Task: estimate the MACE-MPA-0 (machine-learned potential) result for HfZr4CN4 (R-3m, No. 166).
Answer: frequency of the lowest Γ-point optical mode (negative values denote imaginary frequencies) 79.94 cm⁻¹

Task: estimate the Stillinger-Weber (force field) result for the zinc mercury telluride ZnHgTe2 (R3m, No. 160) (-2% biaxial strain in the (0001) plane).
Answer: frequency of the lowest Γ-point optical mode (negative values denote imaginary frequencies) 46.41 cm⁻¹

Q: What does rVV10 give for CdCl2-type cobalt chloride?
A: The frequency of the lowest Γ-point optical mode (negative values denote imaginary frequencies) is 151.4 cm⁻¹.

Q: What does PET-MAD-S 1.6 (machine-learned potential) give for In2Ga2N3Sb (Pm, No. 6)?
A: The frequency of the lowest Γ-point optical mode (negative values denote imaginary frequencies) is 47.16 cm⁻¹.